First-principles data

monoclinic NaGaSb (space group C2/m) by PET-OMat-S (machine-learned potential) (remark: without LO-TO splitting) → highest optical phonon frequency at Γ 210 1/cm